DFT results

We ran DFT (r2SCAN) on RhLiNa₂Cl₆ (R3) and found that its conduction-band density-of-states effective mass is 18 m₀, its effective conduction band density of states (300 K) is 1.9e+21 cm^-3, its spacing of the two lowest CBs is 0.02 eV, its effective mass of holes is 7.0 m₀, its m*_DOS,h is 17 m₀ and its Nv at 300 K is 1.7e+21 cm^-3.